DFT results

| Crystal | Space group | System | Functional | Remark | Result |
|---|---|---|---|---|---|
| otherwise clean InSb(110) | - | reaction H* + H* → H2(g) (recombinative desorption) at two bonded surface atoms (In-H and Sb-H), 1.80 nm² cell | rev-vdW-DF2//r²SCAN+rVV10 | not checked against measurements | net reaction energy to the desorbed, separated products -0.43 eV; ΔE$_{rxn}$ (adsorbed products, before desorption) -0.49 eV; desorption energy of the gaseous product 0.06 eV |
| amorphous SiO$_2$ with 4.1 OH/nm² | - | gain peak (mostly the umbrella of CH3 bonded to Si) in the infrared difference spectrum (after less before, reacting groups only, field normal to the surface, 20 cm-1 line width) of the step O-H* + SiMe3(NEt2) → O-SiMe2(NEt2)* + CH4, 1.5 nm² per periodic cell | r²SCAN+rVV10 | such values missed their lab check in r2SCAN+rVV10; one small patch, and a learned potential made the glass; the product may have lower forms | harmonic frequency 1280 cm⁻¹ |
| polar orthorhombic (Pca21) Hf0.75Zr0.25O2 with Gd on 12.5% of the cation sites and compensating vacancies on 3.12% of the O sites | - | stress-free, one quasi-random Hf21Zr7Gd4O62 cell, uniform polarization reversal with oxygen crossing the cation planes, through Pbcm | r²SCAN+rVV10 | not checked against measurements | ferroelectric switching barrier 171.4 meV per formula unit; ΔE(reversed − initial), same dopant site occupancy 24.5 meV per formula unit; P$_s$ along c (ΔP/2) 69.4 μC cm⁻² |
| Cl-covered Ge(001)-2×1 | - | reaction GeH4(g) + Cl* → GeH3* + HCl(g) (exchange with a surface group; the two bonds swap partners) at a surface Ge atom, in-plane supercell area 2.56 nm² | transition-state theory on HSE06-D3(BJ)//r²SCAN+rVV10 | not checked against measurements | log10 of the reaction rate per free site in s⁻¹ from the gas at 1 Torr and 300 °C -7.8; log10 of the reaction rate per free site in s⁻¹ from the gas at 1 Torr and 400 °C -6.2; log10 of the reaction rate per free site in s⁻¹ from the gas at 1 Torr and 500 °C -5.0; log₁₀ of the first-order rate constant for reaction from the adsorbed state, in s⁻¹, at 300 °C -0.1 |
| HfO$_2$:(La,Ta) in the polar Pca2₁ phase, on 6.25% and 6.25% of cation sites respectively | - | (001) film with ε$_{xx}$ = ε$_{yy}$ = 0% in the film plane, one Hf$_{28}$La$_2$Ta$_2$O$_{64}$ SQS supercell, homogeneous reversal via space group Pbcm, O atoms traversing the cation planes | r²SCAN+rVV10 | this method missed its lab check; real films switch at far lower fields | intrinsic coercive field for forward switching, from the steepest slope of the energy path 17.4 MV/cm; ideal coercive field from the steepest point of the switching energy profile, backward 16.9 MV/cm |
| bare AlN(10$\bar{1}$0) surface | - | surface Al atom (bonded to 3 N, and to Cl of the adsorbate; 0.1 Å below the adsorbate-free surface's top heavy atom; one of 2 alike) beside intact adsorbed Si2Cl6, adsorbed at a surface density of 1.08 × 10¹⁴ per cm² | r²SCAN+rVV10 | at best metastable, as a reacted form is lower | length of the shortest aluminum–nitrogen bond 1.77 angstrom; longest Al-N bond distance 1.85 angstrom; surface–adsorbate Al–Cl bond length 2.58 angstrom |
| amorphous In-Ga-Zn-O (In:Ga:Zn = 2:1:1) | - | In atom (neighbours O at 2.07, 2.14, 2.16 and 2.20 Å; H at 1.80 Å; nearest metal Ga at 3.03 Å; 1.8 Å from the defect) at an O vacancy holding two H (charge 0; as two H on metals; the missing O was bonded to 3 In; nearest metals In at 1.9 Å, In at 2.1 Å, In at 2.3 Å, In at 3.1 Å and Ga at 3.4 Å) | HSE06 on r²SCAN geometries | such values missed their lab check, which had only other elements; a learned potential made the glass | nuclear quadrupole interaction constant C_Q(¹¹⁵In) -257 MHz; EFG asymmetry parameter η 0.66 |
| zinc-blende gallium phosphide | F$\bar{4}$3m, no. 216 | vacant Ga site (Vac$_{\mathrm{Ga}}$), total magnetic moment 3 μB for q = 0 and 2 μB for q = -1 | DD-r²SCAN | the spin is unsure; such values missed their lab check | emission FWHM at 0 K for electron capture in charge state 0 0.16 eV; PL FWHM (0 K, hole capture, initial charge -1) 0.14 eV |
| (Zn, Hf)-codoped Al$_{0.75}$Sc$_{0.25}$N in the rocksalt structure (2.08% and 2.08% of cation sites, respectively) | - | fully relaxed, single Al$_{34}$Sc$_{12}$HfZnN$_{48}$ SQS | DFT (LDA) | not checked against measurements | cell parameter a 4.156 angstrom |
| monoclinic ZrO2 | P21/c | Al on Zr's site next to interstitial H, charge +1, spin 1/2, about C1 symmetry, nucleus: Zr with 7 O at 2.02 to 2.33 Å, 2.14 Å from the atom with the most spin | DFT-HSE06 | a lower, rearranged state exists; the isotropic part lacks core polarization | ⁹¹Zr anisotropic hyperfine coupling constant b (A∥ = a + 2b) -0.55 MHz |
| Al(CH$_3$)$_2$F* dissociation to Al(CH$_3$)F* + CH$_3$* on Ni$_2$Al$_3$(10$\bar{1}$1)-Al | - | - | harmonic transition-state theory on r²SCAN+rVV10//rev-vdW-DF2 | the same calculation in rev-vdW-DF2 missed its lab check on barriers | log10 k$_f$(200 °C) in s⁻¹ 10.1; log10 k$_f$(300 °C) in s⁻¹ 10.4; log10 k$_f$(400 °C) in s⁻¹ 10.7; lg(k$_{rev}$/s⁻¹) at 300 °C, site-normalised, unit coverages 7.8; log10 of the reactive uptake coefficient per gas-surface collision at T = 300 °C 0.0 |
| cubic scandium oxide | Ia$\bar{3}$, no. 206 | Sc-site Gd (Gd$_{\mathrm{Sc}}$), 24d site, 6-fold O coordination, mean distance 2.12 Å | DFT-r2SCAN | - | Bader charge of the Gd atom in charge state 0 2.14 e |
| rhombohedral lanthanum aluminate | R$\bar{3}$c, no. 167 | Al-site Co (Co$_{\mathrm{Al}}$), charge 0, atom: O with 1 Al at 1.92 Å, 1 Co at 1.92 Å and 4 La at 2.48 to 2.87 Å, 1.9 Å from the defect | r²SCAN ΔSCF | such values missed their lab check | ΔBE(O 1s) vs. defect-free bulk -0.04 eV; O 1s initial-state CLS vs. defect-free bulk 0.33 eV; final-state contribution to the O 1s core-level shift relative to the perfect crystal -0.37 eV |
| bare β-Mo2N(001) | - | recoil ejection of Mo from the surface, momentum imparted along the outward normal to Mo lying 0.43 Å below the uppermost atom and held to the surface by 2 Mo-N bonds, 1.44 nm² surface cell at 0 K | RPBE on r²SCAN geometries | not checked against measurements | ΔE for removal of neutral Mo to infinity (all atoms frozen) 7.34 eV |
| interfacial N dangling bond backed by three Ga, with F added, in Si$_3$N$_4$ on the polar faces of GaN | - | depth 1.1 Å in the GaN, N-polar (000$\bar{1}$) face against Si$_3$N$_4$, interface 2 | DFT-HSE06 | one site in one model | total spin magnetization in charge state 0 0.00 μ_B; F–N bond length, the shortest bond of the F atom, in charge state 0 1.429 angstrom; Q(F) from IAO analysis, charge state 0 -0.21 e |
| elementary step SiIN(C(CH$_3$)(NCH$_3$))(CH$_3$)* → I* + SiN(C(CH$_3$)(NCH$_3$))(CH$_3$)* on Ni/Si-terminated NiSi(010), axis setting b < a < c | - | - | harmonic transition-state theory on RPBE//rev-vdW-DF2 | - | log10 k$_f$(200 °C) in s⁻¹ 10.2; log10 k$_f$(300 °C) in s⁻¹ 10.5; log10 k$_f$(400 °C) in s⁻¹ 10.8; lg(k$_{rev}$/s⁻¹) at 300 °C, site-normalised, unit coverages 5.5 |